* CoAu3In3Sn (Pmm2), spins alternating (010) planes: r²SCAN (remark: doubtful: it includes the strain energy of another functional's geometry) energy relative to the ferromagnetically initialized state 60.50 meV per Co atom
* Co4Pd3 (C2/m), no spin: PBEsol (remark: doubtful) energy relative to the ferromagnetically initialized state 322.7 meV per Co atom
* orthorhombic B2Co4Nb (Cmmm, #65), no spin: r²SCAN (remark: doubtful: it includes the strain energy of another functional's geometry) energy relative to the ferromagnetically initialized state 120.3 meV per Co atom
* tetragonal BCo2 (I4/mcm, #140), no spin: AM05 (remark: doubtful: it includes the strain energy of another functional's geometry) energy relative to the ferromagnetically initialized state 66.41 meV per Co atom
* Nb2CoAl4 (Cm), spins alternating (001) planes: r2SCAN+rVV10 (remark: doubtful: it includes the strain energy of another functional's geometry) energy relative to the ferromagnetically initialized state 3.38 meV per Co atom
* La2Co4SiGeN2 (Amm2), spins alternating (010) planes: HSE06 (remark: doubtful: it includes the strain energy of another functional's geometry) energy relative to the ferromagnetically initialized state 0.92 meV per Co atom
* monoclinic Co2GeLa2P2Si (P21/m, #11), no spin: HSE06 (remark: doubtful: it includes the strain energy of another functional's geometry) energy relative to the ferromagnetically initialized state 251.7 meV per Co atom
* orthorhombic Co5Ta (Cmmm, #65), no spin: GAM (remark: doubtful: it includes the strain energy of another functional's geometry) energy relative to the ferromagnetically initialized state 215.2 meV per Co atom
* monoclinic BC3Co8 (C2/m, #12), no spin: SCAN+rVV10 (remark: doubtful: it includes the strain energy of another functional's geometry) energy relative to the ferromagnetically initialized state 25.24 meV per Co atom
* tetragonal Co8Sn (I4/mmm, #139), no spin: WC (remark: doubtful: it includes the strain energy of another functional's geometry) energy relative to the ferromagnetically initialized state 153.8 meV per Co atom
* orthorhombic CoK2Pd2S4 (Fmmm, #69), spins alternating (100) planes: r²SCAN (remark: doubtful: it includes the strain energy of another functional's geometry) energy relative to the ferromagnetically initialized state -5.00 meV per Co atom
* orthorhombic Co6Ga5Ge (Cmmm, #65), no spin: OFR2 (remark: doubtful: it includes the strain energy of another functional's geometry) energy relative to the ferromagnetically initialized state 34.32 meV per Co atom
* tetragonal CoGa2MgSr (P4/mmm, #123), no spin: mBEEF (remark: doubtful: it includes the strain energy of another functional's geometry) energy relative to the ferromagnetically initialized state 59.98 meV per Co atom
* cubic AlCo2Si (Fm-3m, #225), no spin: RPA@PBEsol (remark: doubtful: it includes the strain energy of another functional's geometry) energy relative to the ferromagnetically initialized state 55.73 meV per Co atom
* CoPt7 (Fm-3m), spins alternating (001) planes: TM (remark: doubtful: it includes the strain energy of another functional's geometry) energy relative to the ferromagnetically initialized state 47.70 meV per Co atom
* hexagonal Co4NbTa (P63mc, #186), no spin: PBEsol energy relative to the ferromagnetically initialized state 0.00 meV per Co atom